We ran rev-vdW-DF2 on *CH3C(C)C(CH3)CO → *CH2C(C)C(CH3)CO + *H over Ru(10-15) and found that its C-H bond length in the transition state (breaking bond) is 1.44 Å, its rigid-slab imaginary frequency at the first-order saddle point, given as a positive number is 847 cm-1, its q_ads(TS), net Bader charge is -1.27 e and its ΔE_ZPE‡ for the forward reaction is -0.13 eV.
When the reaction cod* + O* → cyclo[CH2CH2CHCHCH2CHCHCH]* + OH* on Rh(211) (cod: 1,5-cyclooctadiene) is calculated with rev-vdW-DF2, the C-H bond length in the transition state (breaking bond) is 1.47 Å, the length of the forming H-O bond in the transition state is 1.14 Å, the rigid-slab imaginary frequency at the first-order saddle point, given as a positive number is 947 cm-1, the q_ads(TS), net Bader charge is -0.64 e and the ΔE_ZPE‡ for the forward reaction is -0.17 eV.
When the Ir(CH2CHCHCH2)* + O* → Ir(CH2CHCCH2)* + OH* step on the (211) surface of Ir is calculated with rev-vdW-DF2, the C-H bond length in the transition state (breaking bond) is 1.54 Å, the length of the forming H-O bond in the transition state is 1.09 Å, the rigid-slab imaginary frequency at the first-order saddle point, given as a positive number is 644 cm-1, the q_ads(TS), net Bader charge is -0.48 e and the ΔE_ZPE‡ for the forward reaction is -0.12 eV.
When the C2H5* + O* → CH3CH* + OH* step on the (111) surface of Mo is calculated with rev-vdW-DF2, the C-H bond length in the transition state (breaking bond) is 1.48 Å, the length of the forming H-O bond in the transition state is 1.27 Å, the rigid-slab imaginary frequency at the first-order saddle point, given as a positive number is 1498 cm-1, the q_ads(TS), net Bader charge is -1.47 e and the ΔE_ZPE‡ for the forward reaction is -0.13 eV.